Calculated properties

PBEsol predicts that V_O^{×} in Cs2OsO2F4 in C2/m, no. 12 (36-atom cell) has a net spin magnetization integrated over the cell of 2.009 μB. M08-HX gives S_Cl (site 1 of 2) in FrAuCl3 in I4/mmm, no. 139 (1 in 24) a net spin magnetization integrated over the cell of 1 μB and a maximum local spin moment of 0.534 μB. PBEsol predicts that Nb substituting for Ga in chalcopyrite AgGaSe2 in I-42d (1 in 8) has a net spin magnetization integrated over the cell of 1.926 μB and a maximum local spin moment of 1.088 μB. HSE06 predicts that Zr_Ag in chalcopyrite silver gallium telluride (1 in 8) (remark: doubtful) has a net spin magnetization integrated over the cell of 1 μB. vdW-DF gives N substituting for O in scheelite-type CaMoO4 in I41/a (6.25% N) a net spin magnetization integrated over the cell of 1 μB and a maximum local spin moment of 0.635 μB. LDA gives Li_i^{×} in Ca3STe2 in P-3m1, no. 164 (24-atom cell) (remark: doubtful) a net spin magnetization integrated over the cell of 0.000 μB and a maximum local spin moment of 0.000 μB. SOGGA11 gives Nb_Sn in Sr2SnF8 in C2/m, no. 12 (1 in 4) a net spin magnetization integrated over the cell of 1 μB and a maximum local spin moment of 0.792 μB. r²SCAN gives V_K^{×} in antifluorite potassium polonide (24-atom cell) a net spin magnetization integrated over the cell of 1 μB and a maximum local spin moment of 0.103 μB. PBEsol predicts that O substituting for Cl (6-fold site) in Tl5Cl3Br2 in C2/m (11.1% O) (remark: doubtful) has a net spin magnetization integrated over the cell of 0.500 μB and a maximum local spin moment of 0.215 μB. r²SCAN gives Zr substituting for Lu in Lu2MoO6 in I-42m (1 in 8) a net spin magnetization integrated over the cell of 1 μB and a maximum local spin moment of 0.440 μB. LDA gives V_Cd^{×} in LiCd2GaS4 in I-42m, no. 121 (32-atom cell) a net spin magnetization integrated over the cell of 1.908 μB and a maximum local spin moment of 0.199 μB. PBEsol+SOC predicts that O_N in CsC2N2I3 in Pmmn, no. 59 (1 in 8) has a net spin magnetization integrated over the cell of 0.998 μB, a maximum local spin moment of 0.303 μB and a maximum magnitude of the site-projected orbital moment of 0.088 μB. PBEsol gives V_Ti^{×} (site 2 of 2) in sodium lanthanum titanate (NaLaTi2O6) in R3, no. 146 (40-atom cell) a net spin magnetization integrated over the cell of 4 μB and a maximum local spin moment of 0.403 μB. r²SCAN predicts that Bi substituting for Se (site 2 of 2) in BaSc2Se4O12 in P-1 (1 in 8) has a net spin magnetization integrated over the cell of 1 μB and a maximum local spin moment of 0.291 μB. r²SCAN gives a neutral Si vacancy (site 4 of 9) in Sn7Si9 in Cm (48-atom cell) (remark: doubtful: a label or description may not fit the structure that was computed) a net spin magnetization integrated over the cell of 0.410 μB and a maximum local spin moment of 0.065 μB. r²SCAN gives Fe_Ga in gallium(II) sulfide (GaS) in R-3m, no. 166 (1 in 14) a net spin magnetization integrated over the cell of 5 μB and a maximum local spin moment of 3.616 μB. r²SCAN gives Ba substituting for La in fergusonite LaNbO4 in C2/c (1 in 4) a net spin magnetization integrated over the cell of 1 μB and a maximum local spin moment of 0.084 μB. r2SCAN+rVV10 predicts that Ti_Cr in Ca2CrTaO6 in C2/m, no. 12 (1 in 4) (remark: not the ground state; doubtful: the moment doesn't fit the electron count, so bands are partly filled on this k-mesh) has a net spin magnetization integrated over the cell of 9.778 μB and a maximum local spin moment of 2.518 μB. HSE06 predicts that a neutral Rh vacancy in ScRhZn4 in F-43m (24-atom cell) (remark: doubtful) has a net spin magnetization integrated over the cell of 0.250 μB and a maximum local spin moment of 0.056 μB. r²SCAN gives Pb_Tl (site 1 of 2) in Tl2HgGeBr6 in R3, no. 146 (1 in 6) (remark: doubtful) a net spin magnetization integrated over the cell of 0.125 μB and a maximum local spin moment of 0.045 μB. LDA gives Se_Cl in CsO3Cl in R3m, no. 160 (1 in 7) a net spin magnetization integrated over the cell of 1 μB and a maximum local spin moment of 0.237 μB. r²SCAN predicts that Nb_Ti (site 3 of 3) in lithium trititanate (Li2Ti3O7) in P2_1/m, no. 11 (1 in 12) (remark: doubtful) has a net spin magnetization integrated over the cell of 0.333 μB and a maximum local spin moment of 0.193 μB. HSE06+D3(BJ) predicts that Sb_Te in ordered ZnSe0.75Te0.25 in Pmm2, no. 25 (1 in 4) (remark: doubtful) has a net spin magnetization integrated over the cell of 0.500 μB and a maximum local spin moment of 0.174 μB. PBEsol+SOC gives Re_Al (4-fold site) in θ-alumina (12.5% Re) a net spin magnetization integrated over the cell of 1.929 μB, a maximum local spin moment of 1.538 μB and a maximum magnitude of the site-projected orbital moment of 0.014 μB. BEEF-vdW predicts that FeIr3Rh12 in P4/mmm has a net spin magnetization integrated over the cell of 3.65 μB and a maximum local spin moment of 2.977 μB. r2SCAN+rVV10 predicts that Bi substituting for Ni in NiWO4 in P2/c (1 in 4) (remark: not the ground state) has a net spin magnetization integrated over the cell of 5 μB and a maximum local spin moment of 1.607 μB. HISS predicts that a neutral N vacancy in U2AsN2 in P-3m1 (30-atom cell) has a net spin magnetization integrated over the cell of 21 μB and a maximum local spin moment of 1.648 μB. PBEsol predicts that Si_Cr in CrIr3 in Pm-3m, no. 221 (1 in 8) (remark: doubtful) has a net spin magnetization integrated over the cell of 7.383 μB. r2SCAN+rVV10 gives Ni_Ga (6-fold site) in monoclinic gallium oxide (8.33% Ni) a net spin magnetization integrated over the cell of 1 μB and a maximum local spin moment of 0.869 μB. PBEsol+U+D3(BJ) gives S substituting for O (site 3 of 4) in K6CuSi2O8 in P-1 (4.17% S) a net spin magnetization integrated over the cell of 3 μB and a maximum local spin moment of 0.562 μB. r²SCAN gives Na_Ge in stannite Cu2HgGeS4 in I-42m, no. 121 (1 in 4) (remark: doubtful: the moment doesn't fit the electron count, so bands are partly filled on this k-mesh) a net spin magnetization integrated over the cell of 1.593 μB and a maximum local spin moment of 0.096 μB. rVV10 predicts that V_P^{×} in AlBNP in R3m, no. 160 (64-atom cell) (remark: doubtful: the moment doesn't fit the electron count, so bands are partly filled on this k-mesh) has a net spin magnetization integrated over the cell of 0.717 μB and a maximum local spin moment of 0.075 μB.